{"formula": "Ir_i in amorphous La2Hf2O7", "case": "charge +3, Fermi level at mid-gap, mean over cells' lowest sites", "xc": "PBEsol on r²SCAN geometries", "remark": "not checked against measurements; a learned potential made the glass; the glass settled further in some cells", "solution energy referenced to bulk Ir [eV]": 4.09, "solution energy with a gas-phase Ir atom as reference [eV]": -4.28}
{"formula": "amorphous HfO2 with an areal OH density of 6.7 groups/nm²", "case": "reaction O-Hf(NEtMe)3* + H2O → O-Hf(NEtMe)2(OH)* + HNEtMe (co-reactant's ligand exchange; following O-H* + Hf(NEtMe)4 → O-Hf(NEtMe)3* + HNEtMe; the grafted Hf is bonded to two O and one OH of the surface), 1.19 nm² cell", "xc": "ωB97M-V//r²SCAN+rVV10", "remark": "not checked against measurements; one patch of a glass that a learned potential made; the reference surface relaxed to a lower form", "adsorption energy of the reactant before it reacts (negative values mean binding) [eV]": -0.81, "overall reaction energy, from separated reactants to separated products [eV]": -0.38, "ΔE_rxn from the separated reactants to the separated products, at the most favourable site found [eV]": -0.54, "reaction energy excluding product desorption (separated reactants to adsorbed products) [eV]": -1.22, "desorption energy of the volatile product [eV]": 0.84}
{"formula": "F-43m phase of BAs with S-for-As substitution at 6.25% of the As positions (doping level 2.3×10²¹ cm⁻³)", "case": "periodic array of neutral dopants, at the undoped r2SCAN lattice, no spin-orbit coupling", "xc": "HSE06 on r²SCAN geometries", "remark": "not checked against measurements", "EF − E_CBM of the pure host at equal electron concentration with a homogeneous compensating background charge [eV]": 0.459}
{"formula": "amorphous In-Zn oxide (In:Zn = 1:5)", "case": "O atom (neighbours Zn at 2.01 Å (which has 4 O), Zn at 2.02 Å (4 O), In at 2.07 Å (4 O), Zn at 2.13 Å (5 O); 2.55 Å from the defect) at an O vacancy (charge 0; the missing O was bonded to 3 In and 2 Zn; nearest metals In at 1.5 Å, Zn at 2.2 Å, Zn at 2.3 Å, In at 2.6 Å and In at 2.6 Å)", "xc": "r²SCAN with half a core hole", "remark": "such values missed their lab check; a learned potential made the glass", "change in oxygen K-edge X-ray absorption onset energy from that of the same atom without the defect [eV]": -1.07, "centre-of-gravity shift of the O K-edge absorption spectrum with respect to the same atom in the defect-free cell [eV]": -0.53}
{"formula": "cyclo[CCHCHCHCH]* → cyclo[CCCHCHCH]* + H* on Al/Cu-terminated θ-CuAl2(101)", "xc": "harmonic transition-state theory on RPBE//rev-vdW-DF2", "log10(k1/s⁻¹), forward step, T = 200 °C": 0.1, "log10(k1/s⁻¹), forward step, T = 300 °C": 2.4, "log10(k1/s⁻¹), forward step, T = 400 °C": 4.0, "log10(k_rev/s⁻¹) at 300 °C, per site at unit coverages": 4.6}
{"formula": "Pt (platinum)", "sg": "Fm-3m", "case": "sulfur at an interstitial site, under 1 bar of S2, if no compound forms", "xc": "PBEsol on rescaled r²SCAN geometries", "remark": "not checked against measurements; run without spin, though r2SCAN would give the crystal moments; the small cell strains the interstitial, raising its energy", "log10 of the sulfur solubility (atoms per host atom) at 100 °C": -31.7, "log10 of the sulfur solubility (atoms per host atom) at 400 °C": -19.8, "log10 of the sulfur solubility (atoms per host atom) at 800 °C": -14.2}
{"formula": "corundum (alumina)", "case": "manganese-on-aluminum substitution, charge +1, spin 3/2, about C3 symmetry, nucleus: Mn with 6 O at 1.87 to 1.92 Å, part of the defect and with the most spin", "xc": "DD-PBE0 on HSE06 geometries", "remark": "transition-metal guests' couplings missed their lab check; the orbital term is left out, and may be large", "⁵⁵Mn isotropic hyperfine coupling constant [MHz]": -125, "uniaxial hyperfine parameter b of manganese-55 (defined by A∥ = a + 2b) [MHz]": 1.19}
{"formula": "OH-terminated α-cristobalite SiO2(101) with 4.9 single Si-OH groups per nm²", "case": "band of the Ru-C stretch of CH bonded to two C and Ru (mixed with the skeletal bend at CH bonded to two C and Ru; one mode per cell) at the reacting site after the step Ru(chd)(CO)3 → Ru(chd)(CO)2* + CO (chd = 1,3-cyclohexadiene), 1.6 nm² cell", "xc": "rev-vdW-DF2", "remark": "the product may have lower forms", "mean length of the bonds involved in the stretch [Å]": 2.133}
{"formula": "hexagonal germanium dioxide", "case": "fluorine-on-oxygen substitution neighboring an aluminum-on-germanium substitution, charge +1, spin 1/2, about C1 symmetry, nucleus: Ge with 4 O at 1.73 to 1.74 Å, 3.54 Å from the atom with the most spin", "xc": "HSE06 hybrid DFT", "remark": "HSE06, which gave the structure, may spread the hole too far", "e²qQ/h of ⁷³Ge [MHz]": -7.67, "asymmetry parameter of the electric-field-gradient (EFG) tensor": 0.57, "atomic spin population (Voronoi partitioning) [electrons]": -0.001, "local p-channel spin population (PAW-sphere projection) [electrons]": -0.001}
{"formula": "ordered Ga0.75Al0.25P", "sg": "P-43m", "case": "cobalt-on-aluminum substitution, an ordered alloy", "xc": "HSE06 hybrid DFT", "remark": "this method missed its lab check", "upper limit of the stable charge-state range [e]": 0.00, "minimum stable charge q_min [e]": -1}
{"formula": "(110) facet of NiF2", "case": "reaction Ni(NH3)2* + 2 F* → Ni vacancy + NiF2(NH3)2(g) at a top Ni atom (originally bonded to 5 F), 1.20 nm² cell", "xc": "HSE06-D3(BJ)//r²SCAN+rVV10", "remark": "not checked against measurements; a structure isn't fully relaxed; another spin state is close in energy", "E_des of the etch product [eV]": 4.72}
{"formula": "Nb4N3", "sg": "I4/mmm", "case": "vacancy-assisted vanadium migration, on Nb's site, paired with a vacancy of Nb", "xc": "optB86b-vdW on r²SCAN geometries", "remark": "not checked against measurements", "vacancy–solute binding energy, positive for attraction [eV]": -0.02}
{"formula": "Tm-substituted polar orthorhombic Hf0.5Zr0.5O2 with Tm on 6.25% of cation sites and 1.56% of the O sites vacant to compensate it", "case": "stress-free, one quasi-random Hf15Zr15Tm2O63 cell", "xc": "DFT-LDA", "remark": "not checked against measurements", "Hill-averaged bulk modulus [GPa]": 227, "G_VRH [GPa]": 106}
{"formula": "a 5-atom Nb cluster on Mo(110)", "case": "unreacted with the surface", "xc": "GGA-PBEsol", "remark": "the same calculation in r2SCAN+rVV10 missed its lab check", "energy of the heaped or upright form relative to the flat-lying form [eV]": 1.25}
{"formula": "4H-silicon carbide", "case": "silicon vacancy neighboring a sulfur-on-carbon substitution, 4H polytype, charge +1, spin 3/2, on the hexagonal site of Si and the quasi-cubic site of C, about Cs symmetry, nucleus: Si with 4 C at 1.85 to 1.90 Å, 1.85 Å from the atom with the most spin, mean of 2 alike", "xc": "DD-PBE0 on HSE06 geometries", "remark": "a state with opposed spins is lower; the ground state is unsure; the isotropic part lacks core polarization", "isotropic ²⁹Si hyperfine parameter A_iso [MHz]": 9.93, "anisotropic ²⁹Si hyperfine constant b (A∥ = a + 2b) [MHz]": -0.17}
{"formula": "amorphous Si2N2O with 1.7 NH2, 3.4 OH and 3.4 NH per nm²", "case": "etch step (*N)(*O)2SiF + HF(g) + NH3(g) → (*N)(*O)SiF2 + *OH + NH3(g) (HF breaking the Si-O back bond, with NH3 as the proton's relay), at the Si that starts bonded to F at 1.59, O at 1.62, O at 1.62 and N at 1.70 Å, whose 1.62 Å bond breaks, 1.18 nm² cell", "xc": "HSE06-D3(BJ)//r²SCAN+rVV10", "remark": "one patch of a glass that a learned potential made; one site of one small amorphous model; the surface is metastable, as it has a lower form", "calculated energy gap Eg of the thin slab with its surface states prior to the reaction [eV]": 5.28, "energy of the highest occupied state of the initial slab, referenced to vacuum [eV]": -6.67, "lowest unoccupied level of the slab relative to the vacuum level before reaction [eV]": -1.39}
{"formula": "diamond-cubic germanium", "case": "hydrogen at an interstitial site neighboring substitutional tin, at the measured lattice, charge 0, spin 1/2, about C3v symmetry, nucleus: Sn with 4 Ge at 2.60 to 2.84 Å, part of the defect and with the most spin", "xc": "r²SCAN on HSE06 geometries", "remark": "this charge is never the stable one; sensitive to the k-mesh", "atomic spin population (Voronoi partitioning) [electrons]": 0.263}
{"formula": "S/NiSi(010) (single adatom, clean surface, Pnma setting with b shortest)", "xc": "RPBE", "remark": "not checked against measurements; probably depends on the cell's size; the thin slab distorts; the surface is metastable, as it has a lower form", "atomic adsorption energy with respect to the isolated atom (negative means binding) [eV]": -4.364}
{"formula": "HfZrO4", "sg": "Pc", "case": "vacancy of O next to interstitial H, on the O site with 1 Hf + 2 Zr neighbours at a mean 2.11 Å, net spin 0 μB at charge +1 and 1 μB at charge 0", "xc": "HISS", "remark": "one charge is never the lowest (negative U); such barriers missed their lab check, and real ones can be far lower", "ΔEb for electron capture, q = +1 (classical, from potential energy curves along the configuration coordinate) [eV]": 0.00, "nonradiative electron capture barrier in the Marcus approximation, charge state +1 before capture [eV]": 0.00}
{"formula": "atomic H adsorbed on Al-terminated D023-ZrAl3(110)", "xc": "RPBE//rev-vdW-DF2", "remark": "the same calculation in rev-vdW-DF2 missed its lab check", "formation energy referenced to gas-phase H2 [eV]": -0.18}
{"formula": "protolytic elimination of H2 from SiHI2NH2 + NH3 to form SiI2(NH2)2 in the gas phase", "xc": "r²SCAN-D4//ωB97X-D3(BJ)", "enthalpy of reaction at 298 K [kJ mol⁻¹]": -68.4}
{"formula": "bare Ru(0001)", "case": "band of the rock of CH2 bonded to N and Ru (mixed with the twist of CH2 bonded to N and Ru; one mode per cell) at the reacting site after the step NMe2* → MeN=CH2* + H* (earlier: NMe2 is adsorbed alone), 1.0 nm² cell", "xc": "GGA-PBEsol", "remark": "such values missed their lab check in r2SCAN+rVV10; the product may have lower forms", "harmonic frequency [1/cm]": 591}
{"formula": "GaAs", "sg": "F-43m", "case": "interstitial Li at the extrinsic stacking fault on (111), charge +1, relative to its lowest site in the bulk on the polar fault's lower-energy side", "xc": "r²SCAN (VASP)", "remark": "not checked against measurements; uncertain by about 0.005 eV from the potential step across the fault", "relative energy of the site coordinated by 4 Ga and 6 As atoms, 0.4 Å from the fault centre towards the anion-terminated face [eV]": 0.111, "E_site (0.4 Å from the fault midplane toward the cation face, neighbors: 4 As) [eV]": -0.021, "relative energy of the site coordinated by 3 As and 3 Ga atoms, 3.3 Å from the fault centre towards the anion-terminated face [eV]": -0.013, "E_site (4.9 Å from the fault midplane toward the cation face, neighbors: 3 As + 3 Ga) [eV]": 0.523, "relative energy of the site coordinated by 4 As, 6.2 Å from the fault centre towards the anion-terminated face [eV]": -0.009, "relative energy of the site coordinated by 4 Ga and 6 As atoms, 10.2 Å from the fault centre towards the anion-terminated face [eV]": 0.143}
{"formula": "sphalerite zinc selenide", "case": "selenium self-interstitial, in its lowest form at each charge", "xc": "DD-r²SCAN", "remark": "not checked against measurements", "relaxation volume ΔV_rel of the +1 charge state, Fermi energy at the valence band edge [Å3]": 32.9, "relaxation volume ΔV_rel of the +1 charge state, Fermi energy at the conduction band edge [Å3]": 44.1, "minimum dE_f/dε over defect orientations for biaxial tensile strain in the (001) plane, q = +1, EF at the VBM [meV/%]": -167, "upper bound over defect orientations of the formation energy change per unit tensile biaxial strain in the (001) plane, charge +1, Fermi level at VBM [meV/%]": -72, "strain sensitivity of the defect formation energy under [110] uniaxial tensile stress, signed minimum over orientations (q = +1, Fermi level at VBM) [meV/%]": -92, "strain coefficient of the formation energy (tension positive) for uniaxial loading along [110] with free lateral relaxation, most positive over orientations, charge +1, Fermi level at EV [meV/%]": -28}
{"formula": "amorphous In-Zn oxide (In:Zn = 1:3)", "case": "O atom (bonded to 2 In and 2 Zn; 3.69 Å from the defect) at an O vacancy holding one H (charge -1; as H on metal; the missing O was bonded to 1 In and 3 Zn; nearest metals In at 1.7 Å, Zn at 1.9 Å, Zn at 2.0 Å, Zn at 2.2 Å and Zn at 3.1 Å)", "xc": "HSE06 on r²SCAN geometries", "remark": "such values missed their lab check; a learned potential made the glass; it may ionize in a larger cell; metals trap two of the electrons, and in HSE06 such forms are almost never as stable as charge +1", "C_Q (e²qQ/h) of ¹⁷O [MHz]": 2.94}
{"formula": "amorphous In-Ga oxide (In:Ga = 1:5)", "case": "O atom (neighbours Ga at 1.84 Å (which has 4 O), Ga at 1.86 Å (4 O), In at 2.15 Å (5 O)), defect-free, quenched sample 6, 1 eV broadening, energy scale calibrated to ZnO's measured peak", "xc": "LAK with a full core hole on r²SCAN geometries", "remark": "not checked against measurements; a learned potential made the glass", "O K-edge XAS peak cross-section (1st of 2 peaks) [Mb]": 1.12, "X-ray absorption cross-section σ at the 2nd of 2 O K-edge peaks [Mb]": 1.05}
{"formula": "a-InGaZnO (In:Ga:Zn = 5:1:6)", "case": "O atom (neighbours Zn at 1.95 Å (which has 4 O), Zn at 1.98 Å (4 O), In at 2.13 Å (5 O), Zn at 2.21 Å (4 O); 2.35 Å from the defect) at an O vacancy (charge +2; the missing O was bonded to 2 In and 2 Zn; nearest metals In at 2.2 Å, Zn at 2.5 Å, Zn at 2.5 Å, Zn at 2.9 Å and Zn at 3.2 Å), 1 eV broadening, energy scale calibrated to ZnO's measured peak", "xc": "LAK with a full core hole on r²SCAN geometries", "remark": "such values missed their lab check; a learned potential made the glass; includes a lasting rearrangement of the glass", "oxygen K-edge XAS onset (0.25 Mb cross-section threshold) [eV]": 531.73, "O K-edge absorption centroid position in the 528–548 eV window [eV]": 538.06, "energy position of peak 1 of 2 in the O K-edge X-ray absorption near-edge structure [eV]": 534.3, "energy of the 2nd of 2 peaks in the O K-edge XANES [eV]": 547.1}
{"formula": "a-InGaZnO (In:Ga:Zn = 2:3:1)", "case": "Ga atom (neighbours O at 1.84, 1.88 and 1.88 Å; H at 1.54 Å; nearest metal Ga at 2.96 Å; 1.54 Å from the defect) at an O vacancy holding one H (charge -1; as H on metal; the missing O was bonded to 1 In and 2 Ga; nearest metals Ga at 1.7 Å, In at 1.8 Å, Ga at 2.1 Å, Ga at 3.0 Å and Ga at 3.5 Å)", "xc": "LAK on r²SCAN geometries", "remark": "such values missed their lab check; a learned potential made the glass; the structure isn't a minimum in HSE06; metals trap two of the electrons, and in HSE06 such forms are almost never as stable as charge +1; includes a lasting rearrangement of the glass", "C_Q(⁷¹Ga) [MHz]": 24.5, "EFG tensor asymmetry": 0.71}
{"formula": "hexagonal La2O3", "sg": "P-3m1", "case": "Y on La's site next to a vacancy of O, charge -1, spin 1/2, on the O site with 6 La at a mean 2.73 Å, about C1 symmetry, nucleus: La with 7 O at 2.31 to 2.76 Å, 6.74 Å from the atom with the most spin", "xc": "PBEsol on HSE06 geometries", "remark": "this charge is never the stable one; the defect's images may have set the spin's place", "atomic spin population (Voronoi partitioning) [electrons]": 0.009}
{"formula": "amorphous In-Ga-Zn oxide (In:Ga:Zn = 1:3:6)", "case": "Zn atom (bonded to 4 O; 3.27 Å from the defect) at an O vacancy holding one H (charge -1; as H on metal; the missing O was bonded to 1 Ga and 3 Zn; nearest metals Zn at 1.7 Å, Ga at 1.8 Å, Zn at 2.1 Å, Zn at 2.1 Å and Ga at 3.4 Å)", "xc": "r2SCAN meta-GGA", "remark": "such values missed their lab check; a learned potential made the glass; it may ionize in a larger cell; metals trap two of the electrons, and in HSE06 such forms are almost never as stable as charge +1", "⁶⁷Zn C_Q [MHz]": -18.2, "EFG tensor asymmetry": 0.75}
{"formula": "ordered In0.5Al0.5P", "sg": "P-4m2", "case": "chromium-on-indium substitution", "xc": "r2SCAN meta-GGA", "nearest-neighbour distance dNN of Cr (neighbour: P), charge -2 [Å]": 2.44, "off-centre displacement of the Cr atom at charge -2 [Å]": 0.01}
{"formula": "bare RuAl(110)", "case": "C atom (bonded to H and 2 C, and to Ru of the surface; one of 2 alike) of intact adsorbed RuCp2, coverage 1.00 per nm²", "xc": "RPBE ΔSCF on r²SCAN+rVV10 geometries", "remark": "not checked against measurements; partly dissociated, with a bond stretched by over 18%; at best metastable, as a reacted form is lower", "C 1s CLS (reference: C bonded to H, 2 C and Ru in RuCp2 gas, adsorbate-free surface WF added) [eV]": -1.51}